cubic diamond (C), In at a substitutional site (In_C), -1 charge state, excluding phonon scattering by free carriers | HSE06 (partly with r2SCAN force constants) + T-matrix and Boltzmann transport (remark: the same calculation in r2SCAN missed its lab check on dopants that give free carriers; from a small supercell, whose images affect the defect strongly) | lattice thermal conductivity at 300 K (1e17 defects/cm³): 2570 W/(m K) | lattice thermal conductivity at 300 K (1e18 defects/cm³): 2370 W/(m K) | lattice thermal conductivity at 300 K (1e19 defects/cm³): 1580 W/(m K) | lattice thermal conductivity at 300 K (1e20 defects/cm³): 506 W/(m K)